Calculations on the recoil ejection of Al2Cl5 from the surface of hydroxylated α-Al2O3(0001), with 15.3 bridging OH per nm², then modified (OH replaced by Cl: 15.3 per nm²) (T = 0 K, supercell area 1.37 nm², one trajectory following a 3.395 eV outward normal recoil of the whole Al2Cl5 species, with its Al atom 1.71 Å deeper than the topmost atom and 2 Al–Cl bonds to the surface) with r²SCAN molecular dynamics yield a potential energy gain after 266.04 fs of 0.70 eV, a potential energy gain after 317.03 fs of 0.89 eV, a potential energy gain after 368.03 fs of 1.13 eV, a potential energy gain after 425.03 fs of 1.39 eV, a potential energy gain after 497.03 fs of 1.61 eV and a potential energy gain after 617.02 fs of 1.64 eV.

Calculations on the reaction Co(CH2CHCH2)(CO)3(g) + 2 SiCl4(g) + 3 H2(g) → CoSi2(s) + 3/2 C2H2(g) + 3 CO(g) + 8 HCl(g) with ωB97M-V with measured sublimation enthalpies and rev-vdW-DF2's formation energy of the solid (remark: this method missed its lab check) yield a ΔHr at 298 K of 7.80 eV.

With HISS, we obtain for Si on Ga's site with added H near the interface of SiO2 on the polar faces of GaN (3.3 Å deep in GaN, interface 1, Ga-face (0001) GaN/SiO2) (remark: one site in one model; shallow levels aren't counted; its depth differs with its charge) a most stable defect charge state with the Fermi energy at the valence-band maximum of GaN of 2 e and a charge state with the lowest formation energy for EF at the CBM of GaN of 0.00 e.

With DFT (r2SCAN), we obtain for an H at an O vacancy site in amorphous In Y oxide with In and Y in the atomic ratio 5:1 (over 6 sampled electron-trap-capable sites, EC − EF = 0 eV) (remark: a learned potential made the glass; not checked against measurements) a proportion of sites with a stable charge of +1 of 100 %.

With r²SCAN molecular dynamics, we obtain for the recoil ejection of N from the surface of (110) surface of copper, initially bare, with 16.7 nitrogen atoms added per square nanometer (single trajectory, N bonded to 4 Cu atoms of the slab and 0.05 Å lower than the highest atom, given 6.146 eV of kinetic energy along the outward normal, 0.72 nm² supercell, T = 0 K) a normal translational energy En of N at time 6.02 fs of 5.16 eV, a normal translational energy En of N at time 12.94 fs of 3.43 eV, a normal translational energy En of N at time 20.2 fs of 1.98 eV, a normal translational energy En of N at time 32.44 fs of 0.93 eV, a normal translational energy En of N at time 48.85 fs of 0.49 eV and a normal translational energy En of N at time 71.31 fs of 0.27 eV.

Calculations on a P–F defect pair (P_N–F_i) in gallium(III) nitride (GaN) (charge +1, Cs symmetry, local vibrational mode: the 3rd highest of 4, an asymmetric Ga-P-Ga stretch, in a phonon gap) with PBEsol at r²SCAN's lattice (remark: its lab check passed, but had no case like this) yield a harmonic vibrational frequency of 458 cm⁻¹.

With rev-vdW-DF2, we obtain for the band of the Hf-O stretch of O bonded to Hf and two La (one mode per cell) at the reacting site after the step HfCl4 → HfCl3* + Cl* on bare hexagonal La2O3(0001) (1.2 nm² cell) (remark: other bonds also changed, which the equation doesn't show; the product may have lower forms) an average length of the bonds undergoing the stretching vibration of 1.922 Å.

With DD-PBE0 on HSE06 geometries, we obtain for a Li–Li defect pair (LiAl–LiAl) in aluminum nitride (AlN) (charge -1, spin 1/2, about C1 symmetry, nucleus: N with 1 N at 1.40 Å, 2 Al at 1.93 to 1.94 Å and 1 Li at 2.03 Å, 1.4 Å from the atom with the most spin) (remark: the ground state is unsure; the sign means little, as η is near 1) an e²Qq/h (¹⁴N) of -4.17 MHz.

Calculations on the reaction O-H* + Ta(NtBu)(NEt2)3 → O-Ta(NtBu)(NEt2)2* + HNEt2 (first ligand exchange) on hydroxylated m-ZrO2(-111), OH_br density = 4.5 nm⁻² (br = bridging) (1.33 nm² simulation cell) with r²SCAN+rVV10 yield a ΔZPE‡ (transition state minus adsorbed state) of -0.02 eV, a ΔE_ZPE of the TS with respect to the separated reactants of -0.04 eV, a change in zero-point energy on adsorption, before reaction of -0.02 eV and a ZPE contribution to the overall reaction energy, with reactants and products both at infinite separation of 0.00 eV.

Calculations on Pd substituting for Sc (PdSc) in cubic scandia (Wyckoff 8a site, 6-fold coordinated by O, mean neighbour distance 2.12 Å) with hybrid DFT (HSE06) yield a no-phonon line energy for electron trapping by the defect in charge state 0 of 3.02 eV, a lattice relaxation energy for electron capture by the 0 charge state of 1.43 eV, an average phonon energy ⟨ħω⟩ for electron trapping at a defect of charge 0 of 70 meV, a lower bound on the HR factor for electron capture at charge 0 of 20.5, a configuration-coordinate crossing-point barrier for electron capture by the 0 charge state of 0.44 eV and a luminescence band maximum for radiative capture of an electron by the defect with charge 0 of 1.59 eV.

With TASK on r²SCAN geometries, we obtain for silicon-doped GaAlAs2 (P-4m2) containing 3.4×10²⁰ cm⁻³ of substitutional Si_Ga (3.12% of that sublattice) (ordered alloy, periodically repeated neutral dopants, lattice constants fixed at the undoped r2SCAN values, no SOC) (remark: not checked against measurements; the band is ill-defined at some k-points) a v_doped/v_undoped (band velocity at the Fermi surface, supercell folding corrected) of 0.98, a spectral weight of the unfolded band at the Fermi surface of 78 %, a projection of the band onto Si atoms at the Fermi surface of 8.4 % and a projected weight of the undoped band on the atom to be replaced, at the Fermi surface of 1.6 %.

With r²SCAN+rVV10, we obtain for an F atom (bonded to C; one of 3 alike) of intact adsorbed CF3 on bare NiSi(010), in the setting Pnma, whose b is the shortest axis (coverage 0.89 per nm²) (remark: the thin slab distorts; the surface is metastable, as it has a lower form; at best metastable, as a reacted form is lower) a bonded F–C distance of 1.36 Å and a vertical offset Δz from the highest non-H atom of the pre-adsorption surface of 2.2 Å.

Calculations on Al(C2H5)3 adsorbed on Al-terminated RuAl(100) precovered with 7.4 CO per nm² (1.07 nm² cell) with rev-vdW-DF2 (remark: this method missed its lab check on clean surfaces; the layer rearranges into a lower form than its reference; it binds differently on the clean surface) yield a change in adsorption energy relative to the clean surface (positive = weaker binding) of 0.49 eV.

With PBEsol on HSE06 geometries, we obtain for Rh substituting for Hf (RhHf) in HZO (HfZrO4) in #7 (polar orthorhombic phase, Hf and Zr in alternate (001) planes, charge 0, spin 1/2, about C1 symmetry, nucleus: Rh with 6 O at 1.94 to 2.09 Å, part of the defect and with the most spin) (remark: transition-metal guests' couplings missed their lab check; the orbital term is left out, and may be large) an isotropic ¹⁰³Rh hyperfine coupling a of 23.0 MHz and an anisotropic ¹⁰³Rh hyperfine constant b (A∥ = a + 2b) of 21.3 MHz.

With optB86b-vdW, we obtain for a 3-monolayer-thick MoSe2 film stacked as AbA CaC AbA (anion positions in capital letters, lowest atomic plane first) (remark: not checked against measurements; sensitive to the choice of valence shells) an interlayer binding energy Eb per interface of 24.94 meV/Å².

With PBEsol ΔSCF on r²SCAN+rVV10 geometries, we obtain for a surface O atom (bonded to Ga and Zn, and to Ta of the adsorbate; 0.9 Å below the adsorbate-free surface's top heavy atom) beside the adsorbed product of the step O-Ta(NtBu)(NEt2)2* + H2O → O-Ta(NtBu)(NEt2)(OH)* + HNEt2 (earlier: Ta(NtBu)(NEt2)3 binds at O-H and loses NEt2 as HNEt2) on amorphous InGaZnO4 with a surface OH density of 6.9 nm⁻² (coverage = 0.86/nm2) (remark: its lab check passed, but had no case like this; one small patch, and a learned potential made the glass; the surface is metastable, as it has a lower form; the product may have lower forms) a binding energy Eb of the oxygen 1s level with respect to the vacuum level of the surface without adsorbates (calibrated to one measured line) of 534.87 eV and a XPS chemical shift of O 1s from the substrate component of 0.22 eV.